- tetragonal ScMg₂Bi [P4/mmm]: r²SCAN C11 80.5 GPa, C12 49.3 GPa, C13 36.7 GPa, C33 53.7 GPa, C44 18.7 GPa, C66 32.1 GPa
- orthorhombic HfRhGe [Pnma]: r²SCAN CIELAB lightness 76, a* coordinate in CIELAB color space 4, CIELAB b* (+ yellow, − blue) 4, C*_ab 6
- HfNb3Sn2C2 [P3m1]: r²SCAN imaginary part of the interband dielectric function at 0.5 eV 56, imaginary part of the interband dielectric function at 0.75 eV 45, imaginary part of the interband dielectric function at 1 eV 38, imaginary part of the interband dielectric function at 1.25 eV 26, imaginary part of the interband dielectric function at 1.5 eV 20, imaginary part of the interband dielectric function at 2 eV 16
- Mg4AgGa3 [Pmma]: r²SCAN width of the hyperbolic region 0.00 eV, absorptive part ε_2 of the interband dielectric function averaged from 800 to 2500 nm 57